Simulation summary

With rev-vdW-DF2, we obtain for the reaction Ru(acac)2(CO)* → Ru(acac)2* + CO* on Al/Ru-terminated RuAl(110) (acac: acetylacetonate) (remark: this method puts whole depositions too far uphill) a reaction energy E_rxn, non-interacting separate adsorbates of -0.28 eV.

Calculations on the ligand transfer F* + SiCl(CH3)3 → Cl* + SiF(CH3)3, which hands Cl to a top Zr atom (originally bonded to 5 F and 3 O) on fluorinated m-ZrO2(-111), F areal density 18.0 × 10¹⁴ cm⁻² (surface unit cell of 1.33 nm²) with rev-vdW-DF2//r2SCAN+rVV10 (remark: not checked against measurements; other bonds change too; the product has a lower form; the starting site has a lower form; the surface is metastable, as it has a lower form) yield an energy change of reaction, separated reactants to products after desorption of 0.82 eV and a desorption energy of the gaseous reaction product of 1.19 eV.

With HSE06-D3(BJ)//r2SCAN+rVV10, we obtain for the reaction O-H* + O-Y(MeCp)2* → (O)2Y(MeCp)* + MeCpH (later ligand exchange; following O-H* + Y(MeCp)3 → O-Y(MeCp)2* + MeCpH; the grafted Y is bonded to one O and one OH of the surface) on non-crystalline SiO2 bearing 4.1 surface OH groups per nm² (1.45 nm² surface cell) (remark: not checked against measurements; one patch of a glass that a learned potential made) an E(separated products) − E(initial state) of 1.96 eV, a reaction energy to the separated products, at the best site found of 1.42 eV, a surface reaction energy before desorption of the gaseous product of 0.12 eV and a ΔE for desorption of the volatile product of 1.84 eV.

With rev-vdW-DF2//r2SCAN+rVV10, we obtain for the reaction O-H* + Mn(iPr-amd)2 → O-Mn(iPr-amd)* + HiPr-amd (first ligand exchange; iPr-amd = N,N'-diisopropylacetamidinato) on hydroxylated α-Al2O3(0001), with 15.3 bridging OH per nm² (1.37 nm² cell) (remark: not checked against measurements) an energy change on going from the separated reactants to the separated products of -0.19 eV, an energy change from the separated reactants to the separated products, at the energetically preferred site found of -0.55 eV, an energy of the adsorbed products relative to the separated reactants, before desorption of -0.78 eV and an energy cost of desorbing the gaseous product from the surface of 0.59 eV.

With rev-vdW-DF2, we obtain for W–Cl bond scission in WCl* to give W* and Cl* on Si-terminated tetragonal WSi2(112) in the presence of 4.8 preadsorbed I per nm² (1.24 nm² surface supercell) (remark: this method puts whole depositions too far uphill; the surface itself rearranges; the layer rearranges into a higher form than its reference, and a lower one may exist) a reaction energy E_rxn, non-interacting separate adsorbates of 0.09 eV.

With r2SCAN+rVV10//rev-vdW-DF2, we obtain for the reaction Sc(Me-amd)Cp2* → ScCp2* + Me-amd* on Sc/Si-terminated ScSi(010) (axes c < a < b) (Me-amd: N,N'-dimethylacetamidinate) (remark: this method puts whole depositions too far uphill; an adsorbate's ring lies on the surface, and has nearly left its metal) a reaction energy E_rxn, non-interacting separate adsorbates of -0.22 eV.

With r2SCAN+rVV10//rev-vdW-DF2, we obtain for the reaction CH3CH2I* → CH2CH2I* + H* on Mo(110) precovered with 1.1 PhMe per nm² (1.75 nm² cell) (remark: not checked against measurements; an adsorbed state may be short-lived) a reaction energy E_rxn, non-interacting separate adsorbates of 0.06 eV.

Calculations on CH3Cl(ads) → CH3(ads) + Cl(ads) on tetragonal MoSi2(110) (Mo/Si termination) with optB88-vdW//rev-vdW-DF2 (remark: not checked against measurements) yield a reaction energy E_rxn, non-interacting separate adsorbates of -1.18 eV.